reactant complex of the gas-phase ligand exchange Ru(EtCp)(dmpd) + AlCl3 → Ru(dmpd)Cl + Al(EtCp)Cl2, singlet; dmpd: 2,4-dimethylpentadienyl by ωB97M-V//ωB97X-D3(BJ) (remark: not checked against measurements) -> enthalpy at 298 K relative to the separated reactants -134.1 kJ/mol
O-doped SiGe (F-43m, 3.7×10²⁰ cm⁻³, 1.56% of Ge sites substituted), ordered alloy, periodic array of neutral dopants, at the undoped r2SCAN lattice, site symmetry mm2, no spin-orbit coupling by r2SCAN meta-GGA (remark: not checked against measurements; one dopant per cell can't show mixed charge states) -> number of free carriers per dopant in the host's bands 0.00
a shorted capacitor of polar (Pca21) ZrO2 (001) between W(110) electrodes, 8 cation planes thick, bcc W strained to fit the film, abrupt single-domain model, polarization counted from cubic fluorite, with 1/2 H added for each outermost cation at its top interface, polarized toward the top interface, at the interface that the polarization points toward by r2SCAN+rVV10 (remark: not checked against measurements) -> areal density of contacts from the film's Zr to the electrode's W 27.5 per nm², shortest length of contacts from the film's Zr to the electrode's W 2.85 Å, mean length of contacts from the film's Zr to the electrode's W 3.27 Å
a-GaZnO (Ga:Zn = 5:1), O atom (bonded to 3 Ga at 1.80 to 2.25 Å), quenched sample no. 6, free of defects by r2SCAN meta-GGA (remark: such values missed their lab check; a learned potential made the glass) -> quadrupole coupling C_Q of ¹⁷O 4.95 MHz, field-gradient asymmetry η 0.46
a-GaZnO (Ga:Zn = 2:1), Ga atom (bonded to 5 O; 3.86 Å from the defect) at interstitial H (charge -1; as H on metal; nearest metals Ga at 1.6 Å, Zn at 2.5 Å, Zn at 3.0 Å, Zn at 3.1 Å and Zn at 3.2 Å) by LAK on r2SCAN geometries (remark: such values missed their lab check; a learned potential made the glass; usually not the lowest form at this charge) -> quadrupole coupling C_Q of ⁷¹Ga 30.0 MHz
Al(CH3)2Cl adsorbed on Al-terminated θ-CuAl2(001) precovered with 3.8 (Cp) per nm², slab cell with a surface area of 1.83 nm² by rev-vdW-DF2 (remark: this method missed its lab check on clean surfaces; the surface itself rearranges; an adsorbed state may be short-lived; the search may have missed a lower arrangement of the layer) -> adsorption energy (negative if bound) -0.89 eV
hexagonal Ti2AlN in P6_3/mmc, La diffusing by the vacancy mechanism, Al-site substitutional–vacancy pair, vacancy also on the Al site by optB86b-vdW on r2SCAN geometries (remark: the same calculation in r2SCAN missed its lab check; diffusion in real samples may be far faster) -> activation energy of diffusion with equilibrium vacancies (against bulk Al) 3.23 eV
I-substituted H:Si(100)-(2×1) (3.4 I/nm² replacing H, originally one H per dimer atom), recoil ejection of I from the surface, 1.18 nm² slab at 0 K, outermost I launched along the outward normal, 1 bond to substrate Si by r2SCAN meta-GGA -> length of its I-Si bond to the surface (before the kick) 2.47 Å, Bader charge of the kicked I (before the kick) -0.52 e
OH-terminated α-cristobalite SiO2(101) bearing 4.9 single Si–OH groups per square nanometer, N atom (in C12H29HfN3; bonded to 2 C and Hf; N-C 1.38 to 1.46 Å, N-Hf 2.10 Å) of the adsorbed product of the step O-Hf(NEt2)3* + H → O-Hf(NEt2)2(NEtCHMe)* + H2 (earlier: Hf(NEt2)4 binds at O-H and loses NEt2 as HNEt2), adsorbed at an areal density of 0.61/nm² by PBEsol ΔSCF on r2SCAN+rVV10 geometries (remark: not checked against measurements; the product may have lower forms) -> core-level N 1s binding-energy shift (relative to N bonded to 2 C and Hf in gaseous Hf(NEt2)4) 0.83 eV
HfF4(-111), reaction Hf* + 4 F* + 3 CH3OH(g) → Hf vacancy + HfF(OCH3)3(g) + 3 HF(g) at a top Hf atom (originally bonded to 6 F), 1.78 nm² cell by HSE06-D3(BJ)//r2SCAN+rVV10 (remark: r2SCAN+rVV10 missed its lab check on which materials etch) -> overall reaction energy per atom removed 3.97 eV
a-InGaZnO4 obtained at a quenching rate of 270 K ps⁻¹, O atom (neighbours Ga at 1.85 Å (which has 4 O), In at 2.11 Å (5 O), In at 2.13 Å (5 O); 2.42 Å from the defect) at an O vacancy (charge +2; the missing O was bonded to 1 In, 1 Ga and 2 Zn; nearest metals Ga at 2.2 Å, In at 2.4 Å, Zn at 2.7 Å, Zn at 2.9 Å and Ga at 3.3 Å), convolved with a 1 eV broadening function, energies calibrated on the observed peak of ZnO by r2SCAN with half a core hole (remark: such values missed their lab check; a learned potential made the glass) -> onset of the O K-edge absorption (where the cross-section reaches 0.25 Mb) 531.49 eV, centroid of the O K-edge absorption (over 528 to 548 eV) 538.40 eV, peak energy of the O K-edge absorption (1st of 3 peaks) 532.7 eV, peak energy of the O K-edge absorption (2nd of 3 peaks) 538.9 eV, peak energy of the O K-edge absorption (3rd of 3 peaks) 545.9 eV
O at the Σ13 (510)[001] symmetric tilt grain boundary in bcc W, one solute atom per 0.77 nm² by RPBE (remark: the same calculation in r2SCAN missed its lab check) -> segregation energy from an interstitial site in bulk W (negative if bound) (most stable site) -3.15 eV